Computed values

[RPBE//r²SCAN+rVV10] bare (110) surface of rutile SnO2, ligand transfer O* + CCl4 → O-CCl3* + Cl*, which hands Cl to a top Sn atom (originally bonded to 5 O), surface area of 1.29 nm² per cell (remark: not checked against measurements; sensitive to the slab's thickness; the saddle covers only part of the step; the saddle may be that of another motion): ΔE‡ relative to the adsorbed state = 0.32 eV, transition-state energy relative to the separated reactants = 0.68 eV, max_(i<j) (Ej − Ei) along the reaction path = 0.68 eV
[r²SCAN+rVV10] amorphous SiO2 with 4.1 OH per nm², reaction triazole → C2H2N3* + H* (by N-H scission, opening one of the surface's Si-O bonds; triazole = 1,2,4-triazole), 1.45 nm² cell (remark: this method missed its lab check on barriers; one patch of a glass that a learned potential made; the slab has a lower form): ΔE‡ (from the adsorbed state) = 1.51 eV, transition-state energy relative to the separated reactants = 0.26 eV
[r²SCAN+rVV10] β-Si3N4(0001) surface terminated with 6.0 OH nm⁻² and 6.0 NH nm⁻², reaction Mo(CO)6 → Mo(CO)5* + CO, A = 1.50 nm² per cell (remark: this method missed its lab check on barriers; the slab has a lower form): ΔE‡ (from the adsorbed state) = 1.50 eV, transition-state energy relative to the separated reactants = 0.86 eV
[r²SCAN+rVV10] Si0.5Ge0.5(100)-(2×1), with one Cl on each dimer atom, etch step (*Ge)2SiCl2 + HCl(g) → (*Ge)SiCl3 + *GeH (HCl breaking the Si-Ge back bond; once the site has reacted with 1 HCl), at the Si that starts bonded to Cl at 2.05, Cl at 2.07, Ge at 2.40 and Ge at 2.41 Å, whose 2.41 Å bond breaks, 1.22 nm² cell (remark: this method missed its lab check on barriers; includes the strain of a crowded layer; one random arrangement of the alloy): intrinsic activation barrier (referenced to the adsorbed reactants) = 1.57 eV, transition-state energy relative to the separated reactants = 1.39 eV, effective activation energy Ea,eff (greatest rise from any state to any later state) = 1.57 eV
[optB88-vdW//r²SCAN+rVV10] Ru(0001) (clean surface), reaction C6H6N* + H2O → aniline + OH* at a full inhibitor layer of aniline (bound by aniline → C6H6N* + ½ H2; 1.9 per nm²), A = 1.57 nm² per cell (remark: r2SCAN+rVV10 missed its lab check on layers' densities and losses): ΔE‡ (from the adsorbed state) = 0.06 eV, transition-state energy relative to the separated reactants = -0.76 eV, reaction energy from the separated reactants to the adsorbed products = -0.87 eV, overall reaction energy, separated reactants to separated products = 1.59 eV, energy of the separated products relative to the separated reactants, with surface annealing = 1.50 eV, ΔE_des (gaseous product) = 2.46 eV
[HSE06-D3(BJ)//r²SCAN+rVV10] Si(100)-(2×1), with one H on each dimer atom, reaction Ru(C6H6)(chd) → Ru(C6H6)* + chd (Ru(C6H6)(chd) = (benzene)(1,3-cyclohexadiene)ruthenium), 1.18 nm² cell (remark: r2SCAN+rVV10 missed its lab check on barriers; a lower path may exist; from a constrained structure, not a true saddle; the products lie above the transition state): ΔE‡ (from the adsorbed state) = 1.60 eV, transition-state energy relative to the separated reactants = 0.89 eV
[RPBE//r²SCAN+rVV10] pristine TiN(100), reaction MoO2Br2 → MoO2Br* + Br*, A = 1.16 nm² per cell (remark: r2SCAN+rVV10 missed its lab check on barriers): ΔE‡ (from the adsorbed state) = 0.58 eV, transition-state energy relative to the separated reactants = -1.82 eV
[RPBE//r²SCAN+rVV10] bare Mo(110), reaction Cl* + AlMe2* → AlMe2Cl (ligand's removal by a reducing agent's fragment; following AlMe2Cl → AlMe2* + Cl*; the grafted Al is bonded to three Mo of the surface), 1.12 nm² cell (remark: not checked against measurements): activation barrier = 0.40 eV, overall energy barrier including desorption (largest rise from any state to a later one) = 1.32 eV
[r²SCAN+rVV10] clean (111) surface of Ir, reaction MoF6 → MoF5* + F* (dissociative adsorption), A = 1.02 nm² per surface cell (remark: this method missed its lab check on barriers; a lower path may exist; other bonds change too): transition-state energy relative to the adsorbed state = 0.44 eV, transition-state energy relative to the separated reactants = -0.70 eV, activation energy of the reverse reaction = 0.07 eV, ΔE‡_overall, largest rise from any state to a subsequent one = 0.44 eV
[r²SCAN+rVV10] Cu(111) (clean surface), reaction SiMe2(C2H4CF3)(NMe2) → SiMe2(C2H4CF3)* + NMe2* (SiMe2(C2H4CF3)(NMe2) = (dimethylamino)dimethyl(3,3,3-trifluoropropyl)silane), A = 0.88 nm² per cell (remark: this method missed its lab check on barriers; crowded by its periodic images): ΔE‡ (from the adsorbed state) = 1.80 eV, transition-state energy relative to the separated reactants = 0.67 eV
[r²SCAN+rVV10] H-covered Si(001)-2×1, with one Sn atom just under the site, reaction H* + H* → H2(g) (recombinative desorption) at the two atoms of one dimer (Si-H and Si-H), 2.36 nm² cell (remark: this method missed its lab check on barriers): activation barrier = 2.61 eV, barrier for the back reaction of the adsorbed products = 0.51 eV
[PBE0-D3(BJ) on r²SCAN+rVV10 geometries] glassy MgSiO3, reaction Si-O + NH3 → Si-NH2 + H-O of one molecule with one Si-O bond, at a representative 1.62 Å Si–O bond, attacked Si coordinated by 4 O, leaving O by 1 Si and 3 Mg at 80°, 128° and 139° to the bond (remark: barely checked against measurements; a learned potential made the glass; other bonds change too; probably about 0.2 eV too low, to judge by coupled cluster on molecules; the search is unsure in glasses with a metal; the highest of 3 saddles; includes the molecule's move from another atom, where it may react more easily): E_act with respect to the molecule's most favorable state next to the bond = 1.61 eV